Simulation summary

At the LDA level, the (11-20) facet of CrMnTe2 (space group P-3m1) (8.2 Å film) shows a total magnetic moment per atom of 1.91 μB per atom.
According to r²SCAN, NaMnP (space group P4/nmm) has a total magnetic moment per atom of 0.66 μB per atom.
At the LDA level, the (001) facet of Fe2Si (space group I4/mmm) (17.6 Å film) shows a total magnetic moment per atom of 0.88 μB per atom.
According to optB88-vdW, VWO5 (space group Pm) has a total magnetic moment per atom of 0.11 μB per atom.